{"formula": "Ba2OTe", "sg": "#129", "case": "(001) plane strained biaxially by -2%", "xc": "GGA-PBEsol", "electron effective mass m* [mₑ]": 0.34}
{"formula": "Au2AlGaS4", "sg": "#23", "xc": "PBEsol+D3", "remark": "doubtful: it relaxed to a cell whose proportions differ from the given one's by over 8%", "ΔHf [eV/atom]": -0.66}
{"formula": "SrGeBr6", "sg": "Fm-3m", "xc": "MS2", "remark": "doubtful: it includes the strain energy of another functional's geometry", "ΔHf [eV/atom]": -1.03}
{"formula": "C2H6Hg2O6S2", "sg": "#15", "case": "under 6 GPa pressure", "xc": "HSE06+D3", "lattice constant a [Å]": 14.12, "cell parameter along the b axis [Å]": 7.838, "c [Å]": 8.484, "crystal density [g/cm³]": 5.210, "mean nearest-neighbour (NN) spacing [Å]": 1.379}
{"formula": "Ru4LiGaGe2", "sg": "#123", "xc": "SCAN", "DOS within ~0.2 eV of EF [states/eV per atom]": 0.825}
{"formula": "V2B", "sg": "#140", "xc": "r²SCAN", "lattice constant a [Å]": 5.333, "c [Å]": 4.401, "crystal density [g/cm³]": 5.980, "mean nearest-neighbour (NN) spacing [Å]": 2.251}
{"formula": "Ag2VPO6", "sg": "#12", "case": "(100) plane strained biaxially by -1%", "xc": "r²SCAN", "strain energy [meV/atom]": 1.815, "mean biaxial stress (tension positive) [GPa]": -2.016}
{"formula": "Ru2Ge3", "sg": "#167", "case": "+1% equibiaxial strain in (10-10), other strain components zero", "xc": "MACE-MPA-0 (machine-learned potential)", "strain energy [meV/atom]": 3.317, "mean biaxial stress (tension positive) [GPa]": 3.075}
{"formula": "Mg2CdZnTe4", "sg": "#121", "case": "+2% equibiaxial strain in (001), other strain components zero", "xc": "M08-SO", "calculated band gap Eg [eV]": 3.39}
{"formula": "PuIr2Si2", "sg": "P4/nmm", "xc": "optB86b-vdW", "remark": "not the ground state", "DOS within ~0.2 eV of EF [states/eV per atom]": 1.974, "spin polarization around the Fermi energy [%]": 75.96, "maximum local spin moment [μB]": 4.886}
{"formula": "ZrNbO4", "sg": "#166", "case": "uniaxially strained by -1% along [0001]", "xc": "r²SCAN", "lattice constant a [Å]": 3.580, "c [Å]": 17.22, "crystal density [g/cm³]": 6.468, "mean nearest-neighbour (NN) spacing [Å]": 2.155, "minimum first-shell coordination distance d_min of O [Å]": 2.132, "maximum first-shell bond length around oxygen [Å]": 2.538}
{"formula": "NbCu2Co", "sg": "#123", "xc": "r²SCAN", "DOS within ~0.2 eV of EF [states/eV per atom]": 1.038, "mean magnitude of the group velocity on the Fermi surface [10⁵ m/s]": 3.248}